Calculated properties

When YAuOS [P2221, #17] is calculated with r2SCAN, the B0 is 70 GPa.
When Ca2ScHfO6 [P21/c] is calculated with r2SCAN, the B0 is 149 GPa.
When Y2GeSi2 [Immm] is calculated with r2SCAN, the B0 is 83 GPa.
We ran r2SCAN+U on Ti2O2F3 [Cc] and found that its B0 is 107 GPa.